First-principles data

GeF<sub>4</sub>/hydroxylated α-Al<sub>2</sub>O<sub>3</sub>(0001), bridging OH density 15.3 nm⁻² (coverage 0.73 per nm², intact) was studied in rev-vdW-DF2//r2SCAN+rVV10 (remark: not checked against measurements), where its adsorption energy (negative if bound) equals -1.26 eV. Ta(CH<sub>3</sub>OH)(NH)* on the N-terminated ε-TaN(10-11) surface was studied in r2SCAN+rVV10//rev-vdW-DF2 (remark: the same calculation in rev-vdW-DF2 missed its lab check), where its E<sub>form</sub> (ref. Ta(s), CH<sub>4</sub>(g), H<sub>2</sub>O(g), NH<sub>3</sub>(g), H<sub>2</sub>(g)) equals -0.75 eV. Within DFT-r2SCAN, interstitial I in TiN (Fm-3m) (most stable site, I takes a site of N and pushes that atom out, I next to 6 Ti and 13 N, host N displaced off the lattice sites) is found to have an energy quantum of the softest of the three localised iodine vibrations with the host held fixed of 27 meV, an energy quantum of the second-highest of the three localised iodine vibrations with the host held fixed of 30 meV and a ħω_max of the three I modes (fixed host) of 31 meV. Within harmonic transition-state theory on rev-vdW-DF2, the dissociation of adsorbed OOH into adsorbed OH and O on Ru(0001) (remark: this method missed its lab check on barriers; a bond is so stretched that an adsorbate may be little more than its pieces; the path may not begin at the reactant's pose; no saddle was found on the path) is found to have a log10 of the rate constant of the forward reaction in s⁻¹ at 200 °C of 12.9, a log10 of the rate constant of the forward reaction in s⁻¹ at 300 °C of 13.0 and a log10 of the rate constant of the forward reaction in s⁻¹ at 400 °C of 13.1. Within scalar-relativistic LDA, a neutral N atom interacting with a neutral Fe atom in vacuum (lowest electronic state found, spin-unrestricted) (remark: unlike r2SCAN's) is found to have a twice the total spin projection (2S_z) at 0.35 Å of 1, a twice the total spin projection (2S_z) at 0.4 Å of 1, a twice the total spin projection (2S_z) at 0.45 Å of 1, a twice the total spin projection (2S_z) at 0.5 Å of 1, a twice the total spin projection (2S_z) at 1.3 Å of 1 and a twice the total spin projection (2S_z) at 1.4 Å of 1. Within r2SCAN ΔSCF on r2SCAN+rVV10 geometries, a C atom (bonded to H, 2 C and La; C-C 1.41 Å, C-La 2.85 Å; one of 6 alike) of gaseous tris(isopropylcyclopentadienyl)lanthanum (La(iPrCp)3) (isolated molecule) (remark: its lab check passed, but lacked some of these elements) is found to have an E<sub>B</sub>(C 1s) (E<sub>vac</sub> = 0, calibrated to one experimental line) of 289.18 eV, a C 1s CLS relative to C coordinated to 4 H in an isolated CH<sub>4</sub> molecule of -1.66 eV, a C 1s BE shift, initial-state part (reference: C bonded to 4 H in gas-phase CH<sub>4</sub>) of 0.23 eV and a final-state relaxation contribution to the C 1s chemical shift from carbon bonded to 4 hydrogen atoms in the free CH<sub>4</sub> molecule of -1.89 eV. the gas-phase reaction AlEt2Cl + NH3 → AlEtCl(NH2) + C2H6 was studied in transition-state theory on ωB97M(2)//PBE0-D3(BJ) (remark: not checked against measurements; the barrier from the reactants' complex may be much higher), where its base-10 logarithm of the per-molecule reaction rate in s⁻¹ at 200 °C and p(co-reactant) = 100 Pa equals 0.0, its base-10 logarithm of the per-molecule reaction rate in s⁻¹ at 300 °C and p(co-reactant) = 100 Pa equals 0.4 and its base-10 logarithm of the per-molecule reaction rate in s⁻¹ at 400 °C and p(co-reactant) = 100 Pa equals 0.8. CFCCHC(CF<sub>2</sub>)O adsorbate on the aluminum-terminated (001) face of θ-CuAl<sub>2</sub> was studied in rev-vdW-DF2, where its Bader charge on the adsorbate (net) equals -3.34 e, its ΔΦ (after minus before adsorption) at one adsorbate per 1.46 nm² equals 0.49 eV and its wavenumber of the stiffest harmonic adsorbate mode equals 3085 1/cm. the gas-phase dissociative ionization e⁻ + AlMe2Et → AlMeEt⁺ + CH3 + 2 e⁻ was studied in r2SCAN-D4//ωB97X-D3(BJ) (remark: not checked against measurements), where its thermochemical threshold E<sub>th</sub>(0 K) equals 9.45 eV. the gas-phase dissociation RuI2(CO)⁺ → RuI(CO) + I⁺ was studied in ωB97M-V//ωB97X-D3(BJ) (remark: not checked against measurements; includes a large, rough spin-orbit shift; a ground state's spin is unsure), where its ΔE of dissociation at 0 K equals 3.90 eV. Mn on Si's site in β-Si3N4 (P63/m) (net spin 2 μB at charge +1 and 3 μB at charge 0) was studied in DD-r2SCAN + one-dimensional multiphonon theory with HSE06 coupling (remark: from an extrapolated curve; such values missed their lab check badly, and real capture can be far faster), where its direct NMP hole capture cross section, 300 K, charge state 0 equals 5.9e-15 cm². Within HSE06 at r2SCAN's lattice, O on C's site next to P on C's site in 4H-SiC (P63mc) (4H polytype, charge +1, C1 symmetry) is found to have an average O–Si bond length over 2 bonds to the defect O of 1.679 Å. Within DFT-HSE06, interstitial Cu in zinc-blende SiGe (F-43m) (an ordered alloy, charge 0, spin 1/2, about Td symmetry, nucleus: Ge with 4 Si at 2.40 Å, 4.81 Å from the atom with the most spin, mean of 4 alike) (remark: probably depends on the cell's size) is found to have a Voronoi atomic spin population ρ of 0.002 electrons, a s-orbital spin population in the atom's PAW sphere of 0.002 electrons and a p-projected spin magnetization within the atom's PAW sphere of -0.001 electrons. Within DFT-r2SCAN, an O atom (bonded to 3 In; 3.48 Å from the defect) at an O vacancy (charge 0; the missing O was bonded to 2 In, 1 Ga and 1 Zn; nearest metals Ga at 1.7 Å, In at 2.0 Å, In at 2.2 Å, Zn at 2.2 Å and Zn at 3.1 Å) in amorphous In-Ga-Zn-O (In:Ga:Zn = 2:1:1) (remark: not checked against measurements; a learned potential made the glass; it may ionize in a larger cell; with the core hole its sign may differ) is found to have an initial-state chemical shift of the O 1s binding energy from its mean in the defect-free film of -0.43 eV and an initial-state oxygen 1s core-electron binding energy minus that of the same atom without the defect of 0.01 eV. the aqueous cleavage of the Zn-O bond of Zn(OH)(H2O)2-OZn(OH)(H2O)2 (a cluster model of an oxide of In, Ga, Zn or Sn, such as IGZO or ITO) by HO2⁻ (keeping its O-O bond) (3 further explicit waters, etchant at 1 mol/L, a path on which the metal first binds the new group) was studied in r2SCAN-D4/SMD//B3LYP-D4 (remark: this method missed its lab check; includes the metal's uptake of water; the metal may hold too few waters; forms with a further bridge, which can be much lower, were left out), where its Gibbs free energy of association of the separated reactants into the reactant complex at 25 °C equals -37.7 kJ/mol, its Gibbs free energy of the first transition state (Zn-O bond formation and H transfer) relative to the separated reactants at 25 °C equals -30.4 kJ/mol, its ΔG of the intermediate vs. separated reactants (bond intact, new ligand other than H2O on the metal, 25 °C) equals -37.5 kJ/mol, its Gibbs free energy of TS2 (Zn–O bond cleavage) relative to the separated reactants at 25 °C equals -14.7 kJ/mol and its ΔG<sub>PC</sub> relative to isolated reactants (T = 25 °C) equals -26.4 kJ/mol. The initial uptake of MoOCl4 after the inhibitor ethanol (100 Pa; a layer with a one-molecule gap in each cell wherever it stays) on clean TiN(100) vs. a-SiO<sub>2</sub> with 4.1 OH/nm² (precursor at 10 Pa) was studied in transition-state theory on r2SCAN+rVV10 (no better than guessing on published processes) (remark: this method missed its lab check on sticking probabilities; first steps on ideal surfaces, not a film's selectivity; one patch of a glass that a learned potential made; the slab has a lower form; this approach missed its lab check on selectivity; uptake on TiN(100) is rough), where its lg of the uptake rate on TiN(100) relative to that on SiO<sub>2</sub>, at 250 °C equals 1.2. Within DFT-PBEsol, the (332)[1-10] STGB in β-Sn (remark: the same calculation in r2SCAN missed its lab check; sensitive to the k-points) is found to have a γ<sub>GB</sub> of 0.285 J/m². Within optB88-vdW//r2SCAN+rVV10, the reaction MoO2Cl2 → MoO2Cl* + Cl* at a full inhibitor layer of butylphosphonic acid (bound by BuPO3H2 → PC4H10O3* + ½ H2; 5.4 per nm²) on bare Cu(111) (1.48 nm² cell) (remark: not checked against measurements; includes a rearrangement of the surface; the inhibitors move aside, over an unknown barrier) is found to have a ΔE<sub>r</sub> for forming the adsorbed products from the non-interacting reactants of 0.78 eV. the gas-phase dissociative electron attachment e⁻ + AlH2(OSiMe3) → AlH2⁻ + OSiMe3 was studied in B2GP-PLYP-D3(BJ)//ωB97X-D3(BJ) (remark: not checked against measurements), where its thermochemical threshold E<sub>th</sub>(0 K) equals 4.93 eV. Within r2SCAN+rVV10, OH adsorbed on bare anatase TiO2(101) (coverage 0.86 per nm², intact) is found to have a shortest O_ads–Ti_surf bond distance of 2.10 Å and a largest Δr(O–H) upon adsorption of -0.001 Å. Within DFT-PBEsol, C<sub>Si</sub> in silicon-I (neutral) is found to have an isotropic on-site force constant of C of 13.6 eV/Å². gaseous GeH2Cl2⁻ (doublet, anion of: dichlorogermane) was studied in ωB97X-D3(BJ), where its ZPE equals 0.448 eV, its lowest normal-mode frequency (harmonic) equals 102 1/cm and its highest harmonic vibrational frequency equals 2079 1/cm. wurtzite Al<sub>0.75</sub>Sc<sub>0.25</sub>N with 2.08% B on the cation sublattice (stress-free, one quasi-random Al35Sc12BN48 cell, lowest unconstrained path found for polarization reversal in 48 formula units) was studied in DFT (LDA) (remark: not checked against measurements), where its ΔE<sub>sw</sub> (switching barrier) equals 65.7 meV per formula unit. Within scalar-relativistic ωB97M-V, an isolated pair of neutral Li and K atoms (lowest electronic state found, classical scattering by the repulsive part of the potential, by centre-of-mass energy) (remark: not checked against measurements) is found to have a transport cross section at 100 eV of 1.74 Å², a transport cross section at 300 eV of 0.760 Å², a transport cross section at 1000 eV of 0.283 Å² and a transport cross section at 3000 eV of 0.0920 Å². adsorbed MoBr<sub>4</sub> + adsorbed H → adsorbed MoBr<sub>3</sub> + adsorbed HBr on Si-terminated Mo<sub>3</sub>Si(110) was studied in RPBE//rev-vdW-DF2 (remark: probably too high; only an estimate, as no saddle converged), where its activation barrier from reactants adsorbed at infinite separation equals 0.93 eV. Within a mean-field microkinetic model on rev-vdW-DF2 (worse than guessing on published processes), Mo-on-Mo(110) thermal ALD with a Mo(EtPh)2 dose ahead of each N<sub>2</sub>O dose (doses: 10 Pa for 2 s then 100 Pa for 10 s, with 5 s purges, PhEt: ethylbenzene) (remark: this model missed its lab check; the model has no sink for the precursor's carbon, so any that stays limits growth; saturation is unsure, as dense layers rebuild the surface; no growth of Mo, with solid MoO2 favoured; that may be false, as this functional puts deposition too far uphill) is found to have a net per-cycle Mo growth at 100 °C of 0.00 atoms/nm². Within ωB97M-V//ωB97X-D3(BJ), the reaction W(CO)<sub>2</sub>(NH<sub>3</sub>)⁺(g) → W(CO)(NH<sub>3</sub>)(g) + CO⁺(g) (remark: not checked against measurements) is found to have a ΔE of dissociation at 0 K of 9.85 eV. Within DFT-r2SCAN, an In atom (bonded to 6 O; 2.65 Å from the defect) at interstitial H (charge -1; as H on metal; nearest metals Zn at 1.7 Å, Zn at 1.8 Å, In at 2.6 Å, In at 2.9 Å and Ga at 3.0 Å) in amorphous In-Ga-Zn-O (In:Ga:Zn = 5:1:6) (remark: not checked against measurements; a learned potential made the glass; usually not the lowest form at this charge; without the cell's charged background, about 0.2 eV higher per unit of positive charge; with the core hole its sign may differ) is found to have an initial-state chemical shift of the In 1s binding energy from its mean in the defect-free film of 0.05 eV and an initial-state indium 1s core-electron binding energy minus that of the same atom without the defect of 0.18 eV. Within detailed balance with unit sticking on rev-vdW-DF2, adsorbed SiFI3 on Si-terminated C54-TiSi2(111) (remark: this method missed its lab check on binding energies) is found to have a log10 of the desorption rate constant in s⁻¹ at 200 °C of 10.8, a log10 of the desorption rate constant in s⁻¹ at 300 °C of 11.9 and a log10 of the desorption rate constant in s⁻¹ at 400 °C of 12.6. a c-HfO<sub>2</sub> (110) slab in vacuum (Fm-3m, 12 cation layers) (bare, held to its symmetry) was studied in one-shot HSE06 on r2SCAN+rVV10 orbitals and geometries (remark: not checked against measurements; keeps its phase only while its symmetry is held; the k-mesh can miss a band edge), where its χ (bulk CBM, two-surface average) equals 0.83 eV. gaseous SiF3(OSiMe3) (name: trifluoro(trimethylsiloxy)silane) was studied in ωB97M-V without VV10//ωB97X-D3(BJ), where its magnitude of the dipole moment equals 2.95 D. Within r2SCAN+rVV10, a periodic stack of TiO<sub>2</sub> and SiO<sub>2</sub> (100) layers sharing one rutile lattice (1 and 1 cation planes in turn, stress-free, space group Cmmm) (remark: not checked against measurements) is found to have an avg. bond distance for Ti of 1.933 Å, a shortest Ti–X bond (X = any bonded atom) of 1.911 Å, an effective CN of Ti atoms of 5.9, a maximum Ti displacement from the ideal position of 0.00 Å, an avg. bond distance for Si of 1.802 Å and a shortest Si–X bond (X = any bonded atom) of 1.795 Å.